crystal, symmetry, case, functional, me* [m₀]
HfSeS, "P-3m1, No. 164", ε_biax = +1.5% in the (0001) plane, r²SCAN+rVV10, 0.58
Sn2SSe3, P3m1, "-2.25% biaxial strain in the (0001) plane, other dimensions held", PBE+D3(BJ), 0.27